First-principles data

gaseous Fe(allyl)2, name: bis(allyl)iron by B2GP-PLYP-D3(BJ)//ωB97X-D3(BJ) (remark: not checked against measurements; spin-contaminated) => vertical ionization energy 7.40 eV
dissociation of adsorbed HCHO into adsorbed CH<sub>2</sub> and O on F-precovered Ir(111) (13.6 F atoms per nm²), lateral cell area: 1.03 nm² by r2SCAN+rVV10//rev-vdW-DF2 (remark: not checked against measurements) => Δ<sub>r</sub>E for separately adsorbed species 1.44 eV
initially unpassivated, dimerized silicon (100) in the buckled p(2×2) structure, after adsorbing 1.7 chlorine atoms per nm², removal of one surface atom as SiCl(g), A = 1.18 nm² per surface cell by rev-vdW-DF2//r2SCAN+rVV10 (remark: not checked against measurements; an upper bound) => energy required for removal at the least strongly held site found, any ligands being taken from the surface 5.56 eV
CH<sub>2</sub>C(O)CH<sub>2</sub>O + O → CH<sub>2</sub>C(O)CHO + OH reaction with all species adsorbed on Cu(111) by rev-vdW-DF2 (remark: not checked against measurements) => Δ<sub>r</sub>E for separately adsorbed species -0.17 eV